First-principles data

formula	space group	system	method	remark	result
hydroxylated (111) surface of bixbyite-type In2O3 with a bridging OH coverage of 3.4 nm⁻²	-	surface In atom (bonded to 5 O, and to N of the adsorbate; 1.1 Å below the adsorbate-free surface's top heavy atom; one of 2 alike) beside the adsorbed product of the step O-H* + Ti(NMe2)4 → O-Ti(NMe2)3* + HNMe2, 0.56 nm⁻² coverage	PBEsol ΔSCF on r2SCAN+rVV10 geometries	its lab check passed, but had no case like this; its calibration, in a metal, may not carry over; the product may have lower forms	E_B(In 3d5/2) (adsorbate-free surface E_vac = 0, calibrated to one experimental line) 448.06 eV
diamond cubic silicon	Fd-3m, cubic	(Pt(Si)–C(i)) defect complex, M_tot = 0 μ_B at q = 0, M_tot = 1 μ_B at q = -1, metastable state at q = -1	HISS	the same atoms are lower as another defect; the spin is unsure; such values missed their lab check	vertical photoluminescence energy for electron capture at charge 0 0.42 eV; vertical defect-to-conduction-band transition energy, initial charge -1 0.57 eV; vertical emission energy for radiative hole capture at charge state -1 0.86 eV; vertical optical transition energy for hole ionization at q = 0 1.00 eV